Crystal & System & Theory & Remark & Result \\
\hline
Sn-doped InAs (F-43m, 5.6×10²⁰ cm⁻³, 3.12% of As sites substituted) & periodically repeated neutral impurity, at the pure host's r2SCAN+rVV10 lattice constants, SOC not included & LAK on r2SCAN geometries & not checked against measurements & ΔE$_V$ on doping (host-core aligned) 0.220 eV; valence-band-edge spectral weight after doping 76 %; VBM weight on Sn 14 %; CBM shift upon doping, with host-core alignment 0.091 eV; fraction of spectral weight preserved at the conduction band edge 96 %; proportion of the CBM wavefunction residing on Sn 1.1 % \\
GaAlAs$_2$ (P-4m2) doped with beryllium to 6.8×10²⁰ cm⁻³ (6.25% of the aluminum sites) & ordered alloy phase, periodic dopants in the neutral charge state, undoped r2SCAN lattice vectors, spin-orbit effects omitted & DFT (r2SCAN) & not checked against measurements & ΔE$_V$ on doping (host-core aligned) 0.074 eV; valence-band-edge spectral weight after doping 99 %; VBM weight on Be 0.7 %; CBM shift upon doping, with host-core alignment 0.040 eV; fraction of spectral weight preserved at the conduction band edge 100 %; proportion of the CBM wavefunction residing on Be 0.3 % \\
Zn-substituted SiGe (F-43m, Ge-site dopant fraction 6.25%, dopant concentration 1.5×10²¹ cm⁻³) & ordered alloy phase, periodic dopants in the neutral charge state, undoped r2SCAN lattice vectors, spin-orbit effects omitted & TASK on r2SCAN geometries & not checked against measurements & ΔE$_V$ on doping (host-core aligned) 0.421 eV; valence-band-edge spectral weight after doping 86 %; VBM weight on Zn 8.7 %; CBM shift upon doping, with host-core alignment 0.179 eV; fraction of spectral weight preserved at the conduction band edge 97 %; proportion of the CBM wavefunction residing on Zn 2.1 % \\
SnO$_2$ (P42/mnm) with a substitutional vanadium concentration of 1.1×10²¹ cm⁻³ (4.17% of the tin positions) & periodic dopants in charge state q = 0, undoped lattice parameters from r2SCAN, w/o SOC & LAK on r2SCAN geometries & not checked against measurements & ΔE$_V$ on doping (host-core aligned) 0.046 eV; valence-band-edge spectral weight after doping 98 %; VBM weight on V 0.0 %; VBM spin splitting (minority − majority) -0.013 eV; CBM shift upon doping, with host-core alignment 0.118 eV; fraction of spectral weight preserved at the conduction band edge 97 % \\